Calculated properties

According to r2SCAN meta-GGA, rhombohedral PtCo2CuAl4 (R-3m) has a calculated band gap of 0.00 eV.
According to r2SCAN meta-GGA, orthorhombic CrFeH (Pmma) (+1.5% biaxial strain in the (100) plane) has a lattice constant a of 4.058 Å, a lattice constant b of 2.619 Å, a lattice constant c of 4.430 Å, a density of 7.678 g/cm³, a mean distance to the nearest neighbour of 1.819 Å and a shortest distance from Cr to its first shell of neighbours of 1.872 Å.
According to r2SCAN meta-GGA, tetragonal BaMnAl6 (P4/mmm) has a bulk modulus of 61 GPa.
At the r2SCAN meta-GGA level, tetragonal VSiP (P4/nmm) (on the lattice of TaSiP) shows a bulk modulus of 92 GPa.